TlMoO2(PO4) (space group Fddd) was studied in HSE06 with spin-orbit coupling where it matters, at 300 K, where its electron density-of-states effective mass (HSE06) equals 3.61 mₑ. CuGaGeS4 (space group I-4) was studied in HSE06 with spin-orbit coupling where it matters, at 300 K, where its electron density-of-states effective mass (HSE06) equals 0.40 mₑ. Within HSE06 with spin-orbit coupling where it matters, at 300 K, Li2ZnSiTe4 (space group I-42m, tetragonal) (carriers: electrons) is found to have an electron density-of-states effective mass (HSE06) of 0.48 mₑ. Within HSE06 with spin-orbit coupling where it matters, at 300 K, strontium zinc oxide (SrZnO2) (space group Pnma, orthorhombic) is found to have an electron density-of-states effective mass (HSE06) of 0.35 mₑ. defect chalcopyrite zinc indium telluride was studied in HSE06 with spin-orbit coupling where it matters, at 300 K, where its electron density-of-states effective mass (HSE06) equals 0.14 mₑ. Within HSE06 with spin-orbit coupling where it matters, at 300 K, Sb2Cl7F3 (space group C2, monoclinic) is found to have an electron density-of-states effective mass (HSE06) of 0.80 mₑ. Within HSE06 with spin-orbit coupling where it matters, at 300 K, barium digermanide (BaGe2) (space group Pnma, orthorhombic) is found to have an electron density-of-states effective mass (HSE06) of 0.83 mₑ. Within HSE06 with spin-orbit coupling where it matters, at 300 K, tetragonal AGS (carriers: electrons) is found to have an electron density-of-states effective mass (HSE06) of 0.20 mₑ.